Computed values

With GGA-PBEsol, we obtain for the band of the rock of CH3 bonded to Si (18 modes per cell) on CH3-terminated Si(111) (one CH3 per surface Si atom) (cell area 1.2 nm²) (remark: not checked against measurements; rough, from few k-points) an infrared intensity (per cell, summed over both in-plane directions) of 3500 km/mol.

With r2SCAN+rVV10, we obtain for the band of the bend of OH bonded to Hf and Zr (the higher in wavenumber of 2 such; one mode per cell) at the reacting site after the step Hf-O-H* + ZrCl4 → Hf-O-ZrCl3* + HCl (earlier: HfCl4 binds at O-H and loses Cl as HCl, then H2O replaces the grafted group's Cl with OH, releasing HCl (three times)) on α-cristobalite SiO2(101) with 4.9 single silanols per nm² (1.6 nm² cell) (remark: not checked against measurements; the product may have lower forms) an infrared intensity (per cell, field normal to the surface) of 66 km/mol.